Calculated properties

HSE06 gives the point defect Ge_Zn in orthorhombic copper zinc silicon selenide (1 in 4) a substitution energy E_sub of 2.00 eV.